First-principles data

Calculations on tetrakis(dimethylamido)hafnium adsorbed on a full inhibitor layer of imidazole (bound by imidazole + OH* → C3H3N2* + H2O; 3.3 per nm²), less one molecule per cell, on amorphous HfO2 with 6.7 OH per nm² (1.19 nm² cell) with HSE06-D3(BJ)//r2SCAN+rVV10 (remark: not checked against measurements; a better pose may have been missed; one patch of a glass that a learned potential made) yield a molecular adsorption energy (negative if bound) of -1.48 eV.